We ran HSE06 on O vacancy near the amorphous HfO₂/amorphous SiO₂ interface (0.3 Å into the amorphous HfO2 from interface 1) (remark: one site in one model; the glass itself may hold the carrier; this method missed its lab check) and found that its (0/-1) charge transition level above the VBM of amorphous HfO₂ is 4.89 eV and its (-1/-2) charge transition level above the VBM of amorphous HfO₂ is 5.00 eV.

We ran r2SCAN+rVV10 on the reaction PH3(g) + CH3* → PH2* + CH4(g) (exchange with a surface group; the molecule's H atom bonds to the surface group's C atom, and the rest of the molecule stays on the surface) at a surface Ga atom on otherwise bare GaAs(111)A-(2 × 2) surface (a neighbouring As bears H, 1.66 nm² cell) and found that its Bader charge on the reacting Ga atom in the transition state is 0.86 e, its Bader charge on the reacting C atom in the transition state is -0.43 e, its Bader charge on the reacting P atom in the transition state is 0.80 e and its Bader charge on the reacting H atom in the transition state is 0.20 e.

When an O atom (bonded to 5 Zn; to 4 Zn without the defect; 3.37 Å from the defect) at interstitial H (charge -1; as a hydroxyl; nearest metals Zn at 2.0 Å, Zn at 2.3 Å, Zn at 2.5 Å, Zn at 2.5 Å and Zn at 2.8 Å) in amorphous In-Zn oxide (In:Zn = 1:5) is calculated with HSE06 on r2SCAN geometries (remark: such values missed their lab check; a learned potential made the glass; it may ionize in a larger cell; metals trap two of the electrons, and in HSE06 such forms are almost never as stable as charge +1), the ¹⁷O quadrupole coupling C_Q (eQV_zz/h) is -2.14 MHz.

When gaseous As(OH)(OiPr)2⁺ (doublet, cation of: hydroxydiisopropoxyarsine) is calculated with ωB97X-D3(BJ), the zero-point vibrational energy (ZPVE) is 5.763 eV.

We ran TASK on r2SCAN geometries on Si-doped BAs (F-43m, 5.7×10²⁰ cm⁻³, 1.56% of As sites substituted) (periodic array of neutral dopants, at the undoped r2SCAN lattice, no spin-orbit coupling) (remark: not checked against measurements) and found that its hole–dopant scattering potential (rms matrix element × cell volume) for states 0.57 Å⁻¹ apart and 0.35 eV from the band edge is 27 eV Å³.

We ran optB88-vdW//rev-vdW-DF2 on Ni(PF3)2 adsorbed on Al-terminated Ni2Al3(10-11) (remark: the same calculation in rev-vdW-DF2 missed its lab check) and found that its formation energy ΔEf with respect to solid nickel and gaseous HF, PH₃ and H₂ is -6.27 eV.

When antisite Si on the C sublattice complexed with an O interstitial in 4H-carborundum (4H polytype, charge +1, spin 1/2, on the quasi-cubic site of C, about C1 symmetry, nucleus: Si with 4 C at 1.87 to 1.89 Å, 4.63 Å from the atom with the most spin) is calculated with PBEsol on HSE06 geometries (remark: this charge is never the stable one; the isotropic part lacks core polarization), the isotropic hyperfine interaction with the ²⁹Si nucleus is -51.2 MHz and the ²⁹Si anisotropic hyperfine parameter b (with A∥ = a + 2b) is -6.81 MHz.

We ran LDA on r2SCAN+rVV10 geometries on an unsupported 10-cation-layer slab model of the rutile (P42/mnm) TiO₂ (001) surface (2×2 cell, with 4 × (O replaced by 2 F) on each face per 84 Å² cell) (remark: not checked against measurements; these methods wrongly put other TiO2 phases below rutile) and found that its ΔEf with respect to the bulk rutile (P42/mnm) phase and free HF and H₂O at 0 K is -26.0 meV per cation.